| Compound | Symmetry | System | Theory | Remark | Result |
|---|---|---|---|---|---|
| an extra Ir atom in amorphous WO3 | - | charge +1, Fermi level at mid-gap, mean over cells' lowest sites | HSE06 on r2SCAN geometries | not checked against measurements; a learned potential made the glass; charge or spin leaves the guest in some cells; an electronic state is unsure | solution energy with a gas-phase Ir atom as reference -6.09 eV |
| vitreous Y2Si2O7 | - | one H2O molecule, min.-energy site, 1 cell, d(center–nearest atom) = 2.49 Å in pristine glass, min. contact d(H···O) = 1.58 Å | PBE0-D3(BJ) on r2SCAN+rVV10 geometries | not checked against measurements; a learned potential made the glass; for the intact gas, which may also react with the glass | dissolution energy (referenced to the free gas, negative if favorable) -1.62 eV |
| an extra Au atom in amorphous TaB2 | - | relaxed from the largest voids, mean over sites | PBEsol on r2SCAN geometries | not checked against measurements; a learned potential made the glass | E_sol vs. bulk Au 1.76 eV |
| hexagonal pentatitanium trisilicide | No. 193 | niobium incorporated on the titanium sublattice, most stable of the symmetry-inequivalent sites | optB86b-vdW on r2SCAN geometries | not checked against measurements | solution energy of Nb relative to bulk Nb and bulk Ti 0.26 eV |
| cubic hafnium(III) nitride | No. 225 | iridium incorporated on the hafnium sublattice, chemical-potential range limited by precipitation of the pure elements or by vacancies forming spontaneously, without other compounds as competing phases | PBEsol on r2SCAN geometries | not checked against measurements | Ir impurity formation energy in the Hf-rich limit, referenced to bulk Ir 5.08 eV; Ir impurity formation energy in the N-rich limit, referenced to bulk Ir 3.18 eV |
| an extra Ni atom in borosilicate glass with four B to 15 Si | - | charge -1, Fermi level at mid-gap, mean over cells' lowest sites | DD-PBE0 on r2SCAN geometries | not checked against measurements; the glass is a bond-switching model | solution energy with a gas-phase Ni atom as reference 1.93 eV |
| vitreous MgAl2O4 | - | one N2 molecule, min.-energy site, 1 cell, d(center–nearest atom) = 2.54 Å in pristine glass, min. contact d(N···Mg) = 2.45 Å | r2SCAN+rVV10 | not checked against measurements; a learned potential made the glass | dissolution energy (referenced to the free gas, negative if favorable) 0.47 eV; vibrational zero-point contribution to the solution energy E_sol 0.07 eV |
| Ta4N3 | I4/mmm | interstitial Li, vacancy-ordered rock-salt structure | optB86b-vdW on r2SCAN geometries | not checked against measurements | E_sol(Li) vs. bulk Li 3.70 eV |